compound & system & theory & work function [eV] \\
\hline
IrMn$_3$ & (0001)-oriented slab, ca. 8 Å thick, outermost manganese exchanged for aluminum & DFT (r2SCAN) & 4.7 \\